Computed values

Formula  Symmetry  Theory  Co NQCC (absolute value) [MHz]  Frequency of the uppermost Co NQR line [MHz]
La2CoPtO6  #14  r²SCAN+U  90.4  19.2